* (C2H5)C5H5(a) → (C2H5)C5H4(a) + H(a) on iridium (111), EtCpH: 1-ethylcyclopentadiene: harmonic transition-state theory on r²SCAN+rVV10//rev-vdW-DF2 (remark: the same calculation in rev-vdW-DF2 missed its lab check on barriers) log10 of the forward rate constant in s⁻¹ (200 °C) 8.0, log10 of the forward rate constant in s⁻¹ (300 °C) 8.9, log10 of the forward rate constant in s⁻¹ (400 °C) 9.6, log10 of the backward rate constant in s⁻¹ (300 °C, per site at unit coverages) 3.3, log10 of the reaction probability per collision from the gas (300 °C) 0.0
* reaction Rh(chd)* + O* → Rh(cyclo[CH2CHCHCHCHCH])* + OH* on Rh(111), chd: 1,3-cyclohexadiene: harmonic transition-state theory on r²SCAN+rVV10//rev-vdW-DF2 (remark: the same calculation in rev-vdW-DF2 missed its lab check on barriers; the slab's lower magnetic state isn't used) log10 of the forward rate constant in s⁻¹ (200 °C, per site at unit coverages) 3.3, log10 of the forward rate constant in s⁻¹ (300 °C, per site at unit coverages) 5.0, log10 of the forward rate constant in s⁻¹ (400 °C, per site at unit coverages) 6.2, log10 of the backward rate constant in s⁻¹ (300 °C, per site at unit coverages) 1.9
* SiH3SiH(a) → SiH3(a) + SiH(a), NiSi(111), Ni/Si termination: harmonic transition-state theory on optB88-vdW//rev-vdW-DF2 (remark: the same calculation in rev-vdW-DF2 missed its lab check on barriers; the surface itself rearranges) log10 of the forward rate constant in s⁻¹ (200 °C) 8.6, log10 of the forward rate constant in s⁻¹ (300 °C) 9.3, log10 of the forward rate constant in s⁻¹ (400 °C) 9.7, log10 of the backward rate constant in s⁻¹ (300 °C, per site at unit coverages) 1.2
* reaction TiCpCl3* + H* → TiCl3* + CpH* on Al-terminated γ-TiAl(110): harmonic transition-state theory on optB88-vdW//rev-vdW-DF2 (remark: the same calculation in rev-vdW-DF2 missed its lab check on barriers; the path may rise further; only an estimate, as no saddle converged) log10 of the forward rate constant in s⁻¹ (200 °C, per site at unit coverages) 2.5, log10 of the forward rate constant in s⁻¹ (300 °C, per site at unit coverages) 4.1, log10 of the forward rate constant in s⁻¹ (400 °C, per site at unit coverages) 5.3, log10 of the backward rate constant in s⁻¹ (300 °C, per site at unit coverages) 8.0
* surface reaction Ti(CH3)Cl2* + AlH3Cl* ⟶ TiH(CH3)Cl2* + AlH2Cl* on the Al-terminated Al3Ti(110) slab: harmonic transition-state theory on r²SCAN+rVV10//rev-vdW-DF2 (remark: the same calculation in rev-vdW-DF2 missed its lab check on barriers; may include the slab's own magnetism) log10 of the forward rate constant in s⁻¹ (200 °C, per site at unit coverages) 8.2, log10 of the forward rate constant in s⁻¹ (300 °C, per site at unit coverages) 9.0, log10 of the forward rate constant in s⁻¹ (400 °C, per site at unit coverages) 9.6
* scission of surface-bound MoO(OH) into surface-bound MoO and OH on Mo(110): harmonic transition-state theory on RPBE//rev-vdW-DF2 log10 of the forward rate constant in s⁻¹ (200 °C) 7.3, log10 of the forward rate constant in s⁻¹ (300 °C) 8.3, log10 of the forward rate constant in s⁻¹ (400 °C) 9.0, log10 of the backward rate constant in s⁻¹ (300 °C, per site at unit coverages) 10.6
* reaction Ru(EtCp)* → Ru(cyclo[C(CHCH3)CHCHCHCH])* + H* on Al-terminated RuAl(100): harmonic transition-state theory on optB88-vdW//rev-vdW-DF2 (remark: the same calculation in rev-vdW-DF2 missed its lab check on barriers) log10 of the forward rate constant in s⁻¹ (200 °C) 1.9, log10 of the forward rate constant in s⁻¹ (300 °C) 3.8, log10 of the forward rate constant in s⁻¹ (400 °C) 5.2, log10 of the backward rate constant in s⁻¹ (300 °C, per site at unit coverages) 8.1
* reaction Ni(EtCp)* + H* → Ni* + EtCpH* on Ni(111), EtCpH: 1-ethylcyclopentadiene: harmonic transition-state theory on optB88-vdW//rev-vdW-DF2 (remark: the same calculation in rev-vdW-DF2 missed its lab check on barriers; only an estimate, as no saddle converged) log10 of the forward rate constant in s⁻¹ (200 °C, per site at unit coverages) -2.0, log10 of the forward rate constant in s⁻¹ (300 °C, per site at unit coverages) 0.6, log10 of the forward rate constant in s⁻¹ (400 °C, per site at unit coverages) 2.5, log10 of the backward rate constant in s⁻¹ (300 °C, per site at unit coverages) 9.6